Calculated properties

LC-ωPBE-D3(BJ)/SMD//B3LYP-D4 run on the aqueous cleavage of the Si-N bond of Si(NH2)3-NHSi(OH)3 (a cluster model of silicon nitride) by HF, 3 further explicit waters, etchant at 1 mol/L, associative path (remark: this method missed its lab check) finished: G_rel of the reactant complex (RC) at 25 °C, with the infinitely separated reactants set to zero = -16.0 kJ/mol, ΔG of TS1 for Si-F bond formation at 25 °C with respect to the separate reactants = 5.7 kJ/mol, Gibbs free energy at 25 °C of adduct intermediate Int1 referenced to the infinitely separated reactants = -46.2 kJ/mol, Gibbs energy ΔG of transition state 2 (transfer of hydrogen) relative to the infinitely separated reactants at 25 °C = -10.4 kJ/mol, free energy of intermediate 2 (an adduct) with respect to the isolated reactants at 25 °C = -34.9 kJ/mol, Gibbs free energy of TS3 (H transfer) relative to the separated reactants at 25 °C = -11.3 kJ/mol
DLPNO-CCSD(T)/CBS//B3LYP-D4 plus ωB97M-V/SMD solvation run on oxidation by aqueous HOCl of the Si–Si bond in silicon modeled as a Si(OH)3–SiH3 cluster, oxidation by a one-step mechanism, 1 mol dm⁻³ etchant, 3 explicit water molecules added (remark: this method missed its lab check) finished: G_rel of the reactant complex (RC) at 25 °C, with the infinitely separated reactants set to zero = 23.2 kJ/mol, Gibbs energy of the transition state relative to the separated reactants (2 Si-O bonds form, Si-Si breaks, O-Cl breaks and 3 H transfers, 25 °C) = 83.3 kJ/mol, ΔGPC relative to isolated reactants (T = 25 °C) = -467.3 kJ/mol
ωB97M-V/SMD//B3LYP-D4 run on aqueous cleavage of the Ge-H bond of GeH(GeH3)2-H (a cluster model of germanium) by water (helped by ethylenediamine), associative attack at 1 molar etchant, with 3 more water molecules included explicitly (remark: this method missed its lab check) finished: G_rel of the reactant complex (RC) at 25 °C, with the infinitely separated reactants set to zero = 23.3 kJ/mol, ΔG of TS1 for Ge-O bond formation at 25 °C with respect to the separate reactants = 130.3 kJ/mol, Gibbs free energy at 25 °C of adduct intermediate Int1 referenced to the infinitely separated reactants = 127.1 kJ/mol, ΔG(separated reactants → Int2) at 25 °C, with the bond cleaved and a new substituent on the central atom = 140.1 kJ/mol, ΔGPC relative to isolated reactants (T = 25 °C) = 26.3 kJ/mol
PBE0-D3(BJ)/SMD//B3LYP-D4 run on B-O bond-breaking reaction of water with the borosilicate glass model BF2-OSi(OH)3 in aqueous solution, extra explicit H2O: 3, medium: pure water, mechanism: associative (remark: this method missed its lab check) finished: G_rel of the reactant complex (RC) at 25 °C, with the infinitely separated reactants set to zero = 3.2 kJ/mol, Gibbs free energy at 25 °C of adduct intermediate Int1 referenced to the infinitely separated reactants = -39.7 kJ/mol, Gibbs free energy change from the isolated reactants to the second transition state (involving 3 H transfers) at 25 °C = -18.1 kJ/mol, free energy of intermediate 2 (an adduct) with respect to the isolated reactants at 25 °C = -16.6 kJ/mol, Gibbs energy ΔG of the B–O bond-breaking transition state TS3 at 25 °C referenced to infinitely separated reactants = 9.0 kJ/mol, ΔGPC relative to isolated reactants (T = 25 °C) = -26.3 kJ/mol
PBE0-D3(BJ)/SMD//B3LYP-D4 run on the aqueous cleavage of the Si-O bond of Si(OH)F2-OSiH3 (a cluster model of SiO2) by HF with acetic acid, 3 further explicit waters, etchant at 1 mol/L, its parts already together, associative path (remark: this method missed its lab check) finished: G_rel of the reactant complex (RC) at 25 °C, with the infinitely separated reactants set to zero = 14.9 kJ/mol, ΔG of TS1 for Si-F bond formation at 25 °C with respect to the separate reactants = 38.4 kJ/mol, Gibbs free energy at 25 °C of adduct intermediate Int1 referenced to the infinitely separated reactants = 6.6 kJ/mol, Gibbs energy ΔG of transition state 2 (transfer of hydrogen) relative to the infinitely separated reactants at 25 °C = 28.5 kJ/mol, free energy of intermediate 2 (an adduct) with respect to the isolated reactants at 25 °C = 29.1 kJ/mol, ΔGPC relative to isolated reactants (T = 25 °C) = 26.2 kJ/mol
ωB97M-V/C-PCM//B3LYP-D4 run on Si-Sn bond breaking by H2O in the water-solvated SiH2(OH)-SnH3 cluster model of SiGeSn, direct pathway with no adduct intermediate, in pure water, 3 extra water molecules treated explicitly (remark: this method missed its lab check) finished: G_rel of the reactant complex (RC) at 25 °C, with the infinitely separated reactants set to zero = 21.2 kJ/mol, Gibbs free energy of the first transition state (Si–O formation, Si–Sn cleavage and H transfer) relative to the separated reactants at 25 °C = 59.0 kJ/mol, free energy at 25 °C of the bond-cleaved intermediate with a new group on the centre, relative to the isolated reactants = 32.1 kJ/mol, Gibbs energy ΔG of transition state 2 (transfer of hydrogen) relative to the infinitely separated reactants at 25 °C = 31.9 kJ/mol, ΔGPC relative to isolated reactants (T = 25 °C) = -62.0 kJ/mol
PBE0-D3(BJ)/SMD//B3LYP-D4 run on Si-Ge bond breaking by H2O in the water-solvated Si(GeH3)(OH)2-GeH3 cluster model of SiGe, extra explicit H2O: 3, medium: pure water, mechanism: associative (remark: this method missed its lab check) finished: G_rel of the reactant complex (RC) at 25 °C, with the infinitely separated reactants set to zero = 6.1 kJ/mol, Gibbs free energy at 25 °C of adduct intermediate Int1 referenced to the infinitely separated reactants = 67.9 kJ/mol, Gibbs energy of the Si–Ge cleavage transition state (TS2) at 25 °C measured from the reactants at infinite separation = 73.5 kJ/mol, ΔG(separated reactants → Int2) at 25 °C, with the bond cleaved and a new substituent on the central atom = 51.6 kJ/mol, ΔGPC relative to isolated reactants (T = 25 °C) = -64.6 kJ/mol
PBE0-D3(BJ)/SMD//B3LYP-D4 run on aqueous cleavage of the B-O bond of [B(OH)3-OSiH3]⁻ (a cluster model of borosilicate glass) by water, 3 further explicit waters, in pure water, dissociative path (remark: this method missed its lab check) finished: G_rel of the reactant complex (RC) at 25 °C, with the infinitely separated reactants set to zero = 0.9 kJ/mol, Gibbs energy of the first transition state relative to the separated reactants (B-O breaks, 25 °C) = 35.2 kJ/mol, free energy of the bond-cleaved intermediate (no replacement group bound) with respect to the isolated reactants at 25 °C = -4.9 kJ/mol, Gibbs free energy of TS2 (B–O bond formation) relative to the separated reactants at 25 °C = 33.2 kJ/mol, ΔGPC relative to isolated reactants (T = 25 °C) = 10.2 kJ/mol
ωB97M-V/SMD//B3LYP-D4 run on aqueous Si–C hydrolysis by H2O in SiC or SiCO modeled as a Si(CH2SiH3)F2-CH2SiH3 cluster, direct pathway with no adduct intermediate, in pure water, 3 extra water molecules treated explicitly (remark: this method missed its lab check) finished: G_rel of the reactant complex (RC) at 25 °C, with the infinitely separated reactants set to zero = 25.1 kJ/mol, Gibbs energy of the transition state relative to the separated reactants (Si-O forms, Si-C breaks and 4 H transfers, 25 °C) = 170.2 kJ/mol, ΔGPC relative to isolated reactants (T = 25 °C) = -66.6 kJ/mol
PBE0-D3(BJ)/SMD//B3LYP-D4 run on the aqueous cleavage of the B-N bond of B(OH)2-NHB(NH2)2 (a cluster model of boron nitride) by H3PO4, 3 further explicit waters, etchant at 1 mol/L, associative path (remark: this method missed its lab check) finished: G_rel of the reactant complex (RC) at 25 °C, with the infinitely separated reactants set to zero = -3.1 kJ/mol, ΔG of TS1 for B-O bond formation at 25 °C with respect to the separate reactants = 36.8 kJ/mol, Gibbs free energy at 25 °C of adduct intermediate Int1 referenced to the infinitely separated reactants = 17.9 kJ/mol, Gibbs energy ΔG of transition state 2 (transfer of hydrogen) relative to the infinitely separated reactants at 25 °C = 20.8 kJ/mol, free energy of intermediate 2 (an adduct) with respect to the isolated reactants at 25 °C = -4.4 kJ/mol, Gibbs energy ΔG of the B–N bond-breaking transition state TS3 at 25 °C referenced to infinitely separated reactants = 17.2 kJ/mol
DLPNO-CCSD(T)/CBS//B3LYP-D4 plus ωB97M-V/SMD solvation run on splitting of the silicon model compound SiH2(OH)-SiH2SiH3 at the Si-Si bond by the F⁻ anion in water, associative attack at 1 molar etchant, with 3 more water molecules included explicitly (remark: this method missed its lab check) finished: G_rel of the reactant complex (RC) at 25 °C, with the infinitely separated reactants set to zero = 21.3 kJ/mol, ΔG of TS1 for Si-F bond formation at 25 °C with respect to the separate reactants = 53.1 kJ/mol, Gibbs free energy at 25 °C of adduct intermediate Int1 referenced to the infinitely separated reactants = 37.5 kJ/mol, ΔG_TS2 (Si-Si breaking, T = 25 °C, relative to the free reactants) = 53.5 kJ/mol, ΔG(separated reactants → Int2) at 25 °C, with the bond cleaved and a new substituent on the central atom = 39.1 kJ/mol, Gibbs free energy of TS3 (H transfer) relative to the separated reactants at 25 °C = 37.0 kJ/mol
ωB97M-V/SMD//B3LYP-D4 run on oxidation by aqueous Br2 of the Si–Si bond in silicon modeled as a Si(SiH3)2(OH)–SiH3 cluster, oxidation by a one-step mechanism, 1 mol dm⁻³ etchant, 3 explicit water molecules added (remark: this method missed its lab check; a structure keeps a stray imaginary mode) finished: G_rel of the reactant complex (RC) at 25 °C, with the infinitely separated reactants set to zero = 23.0 kJ/mol
PBE0-D3(BJ)/SMD//B3LYP-D4 run on Si–C bond cleavage by aqueous OH⁻ in the low-k organosilicate cluster model Si(OSiH3)(OH)2-CH3, associative attack at 1 molar etchant, with 3 more water molecules included explicitly (remark: this method missed its lab check) finished: G_rel of the reactant complex (RC) at 25 °C, with the infinitely separated reactants set to zero = -8.6 kJ/mol, Gibbs free energy difference ΔG at 25 °C of transition state 1 (Si-O formation accompanied by H transfer) with respect to the sum of the isolated reactants = 57.4 kJ/mol, ΔG of the adduct intermediate with respect to the separate reactants at 25 °C = 33.7 kJ/mol, relative free energy of TS2 at 25 °C (Si-C cleavage and H transfer, separated reactants taken as zero) = 126.6 kJ/mol, ΔGPC relative to isolated reactants (T = 25 °C) = -94.8 kJ/mol
ωB97M-V/C-PCM//B3LYP-D4 run on cleavage of the Zr-O bond in Zr(OH)3-OSi(OH)3 (a model cluster for Zr silicate) by aqueous HCl, 1 M pre-complexed etchant, +3 explicit H2O, new metal-ligand bond forms first (remark: this method missed its lab check; includes the metal's uptake of water; the metal may hold too few waters; forms with a further bridge, which can be much lower, were left out) finished: G_rel of the reactant complex (RC) at 25 °C, with the infinitely separated reactants set to zero = -97.3 kJ/mol, ΔG of TS1 for Zr-Cl bond formation at 25 °C with respect to the separate reactants = -50.7 kJ/mol, Gibbs free energy of the first intermediate (bond intact, new non-water ligand on the metal) relative to the separated reactants at 25 °C = -109.3 kJ/mol, Gibbs energy ΔG of transition state 2 (transfer of hydrogen) relative to the infinitely separated reactants at 25 °C = -57.3 kJ/mol, relative Gibbs energy ΔG of INT2 (bond uncleaved, incoming non-water group bound to the metal, 25 °C, separated reactants as zero) = -66.2 kJ/mol, ΔGPC relative to isolated reactants (T = 25 °C) = -79.2 kJ/mol
ωB97M-V/SMD//B3LYP-D4 run on the aqueous cleavage of the Si-O bond of Si(OH)3-OSi(OH)3 (a cluster model of SiO2) by water, 3 further explicit waters, in pure water, associative path (remark: this method missed its lab check) finished: G_rel of the reactant complex (RC) at 25 °C, with the infinitely separated reactants set to zero = 0.1 kJ/mol, ΔG of the adduct intermediate with respect to the separate reactants at 25 °C = 82.0 kJ/mol, ΔGPC relative to isolated reactants (T = 25 °C) = 14.9 kJ/mol
ωB97M-V/C-PCM//B3LYP-D4 run on Si–H bond scission by NH2O⁻(aq) in the Si(OSiH3)3–H cluster representing the native oxide of Si, associative attack at 1 molar etchant, with 3 more water molecules included explicitly (remark: this method missed its lab check) finished: G_rel of the reactant complex (RC) at 25 °C, with the infinitely separated reactants set to zero = 38.0 kJ/mol, Gibbs free energy at 25 °C of adduct intermediate Int1 referenced to the infinitely separated reactants = -18.2 kJ/mol, ΔG(separated reactants → TS2) for Si–O bond formation with transfer of H at 25 °C = 29.9 kJ/mol, free energy of intermediate 2 (an adduct) with respect to the isolated reactants at 25 °C = 14.6 kJ/mol, Gibbs energy of the third transition state relative to the separated reactants (Si-H breaks and H transfer, 25 °C) = 38.3 kJ/mol, ΔGPC relative to isolated reactants (T = 25 °C) = -100.6 kJ/mol
r2SCAN-D4/SMD//B3LYP-D4 run on Hf–N bond cleavage in Hf(OH)3-NHHf(OH)3 (a cluster model of an oxidized hafnium nitride surface) by OH⁻ in aqueous solution, hydrolysis in 1 M etchant with 3 extra explicit solvent waters (remark: this method missed its lab check; includes the metal's uptake of water; the metal may hold too few waters; forms with a further bridge, which can be much lower, were left out) finished: G_rel of the reactant complex (RC) at 25 °C, with the infinitely separated reactants set to zero = -171.4 kJ/mol, transition-state Gibbs energy with respect to the separated reactants (Hf–N scission, 25 °C) = -129.7 kJ/mol, ΔGPC relative to isolated reactants (T = 25 °C) = -200.8 kJ/mol
LC-ωPBE-D3(BJ)/SMD//B3LYP-D4 run on aqueous cleavage of the Si-O bond of Si(OSi(OH)3)2(OH)-OSi(OH)3 (a cluster model of SiO2) by F⁻, associative attack at 1 molar etchant, with 3 more water molecules included explicitly (remark: this method missed its lab check) finished: G_rel of the reactant complex (RC) at 25 °C, with the infinitely separated reactants set to zero = -3.0 kJ/mol, ΔG of TS1 for Si-F bond formation at 25 °C with respect to the separate reactants = 40.7 kJ/mol, ΔG of the adduct intermediate with respect to the separate reactants at 25 °C = 31.2 kJ/mol, Gibbs energy of the Si–O cleavage transition state (TS2) at 25 °C measured from the reactants at infinite separation = 64.2 kJ/mol, ΔGPC relative to isolated reactants (T = 25 °C) = 25.7 kJ/mol
ωB97M-V/C-PCM//B3LYP-D4 run on aqueous Ga-O scission with the HF/H3O⁺ pair as the etchant (Ga(OH)F(H2O)-OGa(OH)2(H2O) cluster for Ga2O3), 1 M pre-complexed etchant, +3 explicit H2O, new metal-ligand bond forms first (remark: this method missed its lab check; includes the metal's uptake of water; the metal may hold too few waters; forms with a further bridge, which can be much lower, were left out) finished: G_rel of the reactant complex (RC) at 25 °C, with the infinitely separated reactants set to zero = -34.7 kJ/mol, ΔG of TS1 for Ga-F bond formation at 25 °C with respect to the separate reactants = -24.5 kJ/mol, Gibbs free energy change from the separated reactants to the bond-intact intermediate bearing a new non-water ligand on the metal center at 25 °C = -90.2 kJ/mol, G_rel of transition state 2 (H transfer and Ga–O bond rupture, 25 °C, zero at the isolated reactants) = -18.1 kJ/mol, ΔGPC relative to isolated reactants (T = 25 °C) = -41.2 kJ/mol
ωB97M-V/SMD//B3LYP-D4 run on Si-O scission by F⁻ (aqueous, HSQ cluster model SiH3-OSiH3), associative attack at 1 molar etchant, with 3 more water molecules included explicitly (remark: this method missed its lab check) finished: G_rel of the reactant complex (RC) at 25 °C, with the infinitely separated reactants set to zero = 39.3 kJ/mol, ΔG of the adduct intermediate with respect to the separate reactants at 25 °C = 22.6 kJ/mol, ΔGPC relative to isolated reactants (T = 25 °C) = 40.7 kJ/mol
PBE0-D3(BJ)/SMD//B3LYP-D4 run on the aqueous cleavage of the Si-O bond of Si(OSiH3)2(OH)-OSiH3 (a cluster model of SiO2) by water (helped by H2PO4⁻), 3 further explicit waters, etchant at 1 mol/L, associative path (remark: this method missed its lab check) finished: G_rel of the reactant complex (RC) at 25 °C, with the infinitely separated reactants set to zero = 10.0 kJ/mol, ΔG of TS1 for Si-O bond formation at 25 °C with respect to the separate reactants = 62.2 kJ/mol, Gibbs free energy at 25 °C of adduct intermediate Int1 referenced to the infinitely separated reactants = 56.0 kJ/mol, Gibbs energy ΔG of transition state 2 (transfer of hydrogen) relative to the infinitely separated reactants at 25 °C = 54.3 kJ/mol, free energy of intermediate 2 (an adduct) with respect to the isolated reactants at 25 °C = 49.4 kJ/mol, G_rel of the 3rd intermediate (adduct, T = 25 °C, zero at isolated reactants) = 58.8 kJ/mol
LC-ωPBE-D3(BJ)/SMD//B3LYP-D4 run on aqueous cleavage of the Si-Si bond of Si(OSiH3)(SiH3)2-SiH3 (a cluster model of silicon under its native oxide) by water, extra explicit H2O: 3, medium: pure water, mechanism: associative (remark: this method missed its lab check) finished: G_rel of the reactant complex (RC) at 25 °C, with the infinitely separated reactants set to zero = 24.4 kJ/mol, first transition-state Gibbs energy referenced to infinitely separated reactants (silicon–oxygen bond formation and 2 hydrogen transfers, 25 °C) = 97.2 kJ/mol, Gibbs free energy at 25 °C of adduct intermediate Int1 referenced to the infinitely separated reactants = 97.6 kJ/mol, ΔG_TS2 (Si-Si breaking, T = 25 °C, relative to the free reactants) = 119.9 kJ/mol, ΔG(separated reactants → Int2) at 25 °C, with the bond cleaved and a new substituent on the central atom = 115.4 kJ/mol, ΔGPC relative to isolated reactants (T = 25 °C) = -59.6 kJ/mol
ωB97M-V/SMD//B3LYP-D4 run on attack of HF2⁻, accompanied by NH4⁺, that cleaves the Ti–O bond of Ti(OH)3-OTi(OH)3 (a molecular model of TiO2) in water, 1 M pre-complexed etchant, +3 explicit H2O, new metal-ligand bond forms first (remark: this method missed its lab check; includes the metal's uptake of water; the metal may hold too few waters; forms with a further bridge, which can be much lower, were left out) finished: G_rel of the reactant complex (RC) at 25 °C, with the infinitely separated reactants set to zero = 19.3 kJ/mol, ΔG of TS1 for Ti-F bond formation at 25 °C with respect to the separate reactants = 28.0 kJ/mol, Gibbs free energy of the first intermediate (bond intact, new non-water ligand on the metal) relative to the separated reactants at 25 °C = -17.6 kJ/mol, Gibbs free energy of TS2 (Ti–F bond formation) relative to the separated reactants at 25 °C = -8.6 kJ/mol, relative Gibbs energy ΔG of INT2 (bond uncleaved, incoming non-water group bound to the metal, 25 °C, separated reactants as zero) = -55.5 kJ/mol, Gibbs energy ΔG of the Ti–O bond-breaking transition state TS3 at 25 °C referenced to infinitely separated reactants = -2.3 kJ/mol
LC-ωPBE-D3(BJ)/SMD//B3LYP-D4 run on oxidation of SiH2(OH)-Si(SiH3)2GeH3 (a cluster analogue of SiGe) at its Si-Si linkage by H2O2 in aqueous media, stepwise oxidation mechanism, 3 additional explicit waters, etchant concentration 1 mol/L (remark: this method missed its lab check) finished: G_rel of the reactant complex (RC) at 25 °C, with the infinitely separated reactants set to zero = 23.0 kJ/mol, Gibbs free energy at 25 °C of adduct intermediate Int1 referenced to the infinitely separated reactants = 80.7 kJ/mol, free energy of intermediate 2 (an adduct) with respect to the isolated reactants at 25 °C = 47.3 kJ/mol, Gibbs energy of the third transition state relative to the separated reactants (Si-O forms, Si-Si breaks, O-O breaks and H transfer, 25 °C) = 107.7 kJ/mol, ΔGPC relative to isolated reactants (T = 25 °C) = -468.1 kJ/mol
LC-ωPBE-D3(BJ)/SMD//B3LYP-D4 run on Si-H cleavage by OH⁻(aq) in Si(SiH3)2F-H (cluster model for Si), associative attack at 1 molar etchant, with 3 more water molecules included explicitly (remark: this method missed its lab check) finished: G_rel of the reactant complex (RC) at 25 °C, with the infinitely separated reactants set to zero = 37.5 kJ/mol, ΔG of the adduct intermediate with respect to the separate reactants at 25 °C = -15.9 kJ/mol, TS2 free energy referenced to the infinitely separated reactants (Si–H bond rupture and 2-fold H transfer, 25 °C) = 35.6 kJ/mol, ΔGPC relative to isolated reactants (T = 25 °C) = -85.5 kJ/mol
r2SCAN-D4/SMD//B3LYP-D4 run on Si-O acid hydrolysis of Si(NHSiH3)(OSiH3)(OH)-OSiH3 (SiON cluster model) by H3O⁺(aq), associative attack at 1 molar etchant, with 3 more water molecules included explicitly (remark: this method missed its lab check) finished: G_rel of the reactant complex (RC) at 25 °C, with the infinitely separated reactants set to zero = 28.0 kJ/mol, ΔG of TS1 for Si-O bond formation at 25 °C with respect to the separate reactants = 48.4 kJ/mol, Gibbs free energy at 25 °C of adduct intermediate Int1 referenced to the infinitely separated reactants = 30.6 kJ/mol, free energy of intermediate 2 (an adduct) with respect to the isolated reactants at 25 °C = 34.9 kJ/mol, Gibbs free energy of TS3 (H transfer) relative to the separated reactants at 25 °C = 42.8 kJ/mol, G_rel of the 3rd intermediate (adduct, T = 25 °C, zero at isolated reactants) = 47.4 kJ/mol
DLPNO-CCSD(T)/CBS//B3LYP-D4 plus ωB97M-V/SMD solvation run on the aqueous cleavage of the Si-C bond of Si(OSiH3)3-CH3 (a cluster model of a low-k organosilicate) by OH⁻, 3 further explicit waters, etchant at 1 mol/L, associative path (remark: this method missed its lab check) finished: G_rel of the reactant complex (RC) at 25 °C, with the infinitely separated reactants set to zero = 41.7 kJ/mol, ΔG of TS1 for Si-O bond formation at 25 °C with respect to the separate reactants = 68.0 kJ/mol, ΔG of the adduct intermediate with respect to the separate reactants at 25 °C = 25.6 kJ/mol, relative free energy of TS2 at 25 °C (Si-C cleavage and H transfer, separated reactants taken as zero) = 139.7 kJ/mol, ΔGPC relative to isolated reactants (T = 25 °C) = -106.7 kJ/mol
LC-ωPBE-D3(BJ)/SMD//B3LYP-D4 run on aqueous oxidation of the Si-Si bond of Si(SiH3)(NH2)(OH)-SiH3 (a cluster model of silicon with nitrogen) by HO2⁻, stepwise oxidation mechanism, 3 additional explicit waters, etchant concentration 1 mol/L (remark: this method missed its lab check) finished: G_rel of the reactant complex (RC) at 25 °C, with the infinitely separated reactants set to zero = -3.5 kJ/mol, ΔG of TS1 for Si-O bond formation at 25 °C with respect to the separate reactants = 27.2 kJ/mol, ΔG of the adduct intermediate with respect to the separate reactants at 25 °C = 9.9 kJ/mol, free energy of the second transition state (Si–O bond forming, Si–Si and O–O bonds breaking, hydrogen transfer) with respect to the isolated reactants at 25 °C = 40.9 kJ/mol, ΔGPC relative to isolated reactants (T = 25 °C) = -539.3 kJ/mol
DLPNO-CCSD(T)/CBS//B3LYP-D4 plus ωB97M-V/SMD solvation run on Si–H oxidation in Si(SiH3)3–H (Si cluster model) by HOCl(aq), oxidation by a one-step mechanism, 1 mol dm⁻³ etchant, 3 explicit water molecules added (remark: this method missed its lab check) finished: G_rel of the reactant complex (RC) at 25 °C, with the infinitely separated reactants set to zero = 32.6 kJ/mol, Gibbs energy of the transition state relative to the separated reactants (Si-O forms, H-O forms, Si-H breaks, O-Cl breaks and 2 H transfers, 25 °C) = 126.6 kJ/mol, ΔGPC relative to isolated reactants (T = 25 °C) = -309.5 kJ/mol
LC-ωPBE-D3(BJ)/SMD//B3LYP-D4 run on aqueous SiF2O(SiH2O) + HF ring-opening reaction (Si–O scission at SiF2-O, cluster model of strained SiO2), associative attack at 1 molar etchant, with 3 more water molecules included explicitly (remark: this method missed its lab check) finished: G_rel of the reactant complex (RC) at 25 °C, with the infinitely separated reactants set to zero = 31.9 kJ/mol, Gibbs free energy at 25 °C of adduct intermediate Int1 referenced to the infinitely separated reactants = -31.6 kJ/mol, Gibbs free energy change from the free reactants to the second transition state (formation of the Si–F bond and 2 hydrogen transfers) at 25 °C = 6.2 kJ/mol, free energy of intermediate 2 (an adduct) with respect to the isolated reactants at 25 °C = -48.4 kJ/mol, G_rel of the 3rd intermediate (adduct, T = 25 °C, zero at isolated reactants) = -56.9 kJ/mol, Gibbs energy ΔG of the Si–O bond-breaking transition state TS3 at 25 °C referenced to infinitely separated reactants = -44.6 kJ/mol
ωB97M-V/SMD//B3LYP-D4 run on aqueous Si–Sn oxidation reaction between H2O2 and the SiF3–SnH3 molecular cluster model of SiGeSn, stepwise oxidation mechanism, 3 additional explicit waters, etchant concentration 1 mol/L (remark: this method missed its lab check) finished: G_rel of the reactant complex (RC) at 25 °C, with the infinitely separated reactants set to zero = 26.3 kJ/mol, Gibbs free energy difference ΔG at 25 °C of transition state 1 (Si-O formation accompanied by H transfer) with respect to the sum of the isolated reactants = 36.9 kJ/mol, ΔG of the adduct intermediate with respect to the separate reactants at 25 °C = 28.5 kJ/mol, ΔG(TS2) vs. separated reactants (Sn–O forming, Si–Sn and O–O breaking, H transfer, 25 °C) = 72.0 kJ/mol, ΔGPC relative to isolated reactants (T = 25 °C) = -460.7 kJ/mol
LC-ωPBE-D3(BJ)/SMD//B3LYP-D4 run on aqueous cleavage of the Si-O bond of SiH3-OSiH3 (a cluster model of hydrogen silsesquioxane) by acid hydrolysis with H3O⁺, associative attack at 1 molar etchant, with 3 more water molecules included explicitly (remark: this method missed its lab check; probably too high, as the hydronium must stay beside the bond) finished: G_rel of the reactant complex (RC) at 25 °C, with the infinitely separated reactants set to zero = 36.6 kJ/mol, Gibbs free energy at 25 °C of adduct intermediate Int1 referenced to the infinitely separated reactants = 73.8 kJ/mol, Gibbs energy ΔG of transition state 2 (transfer of hydrogen) relative to the infinitely separated reactants at 25 °C = 71.8 kJ/mol, free energy of intermediate 2 (an adduct) with respect to the isolated reactants at 25 °C = 69.6 kJ/mol, Gibbs free energy of TS3 (Si-O bond cleavage and H transfer) relative to the separated reactants at 25 °C = 71.6 kJ/mol, ΔGPC relative to isolated reactants (T = 25 °C) = 50.9 kJ/mol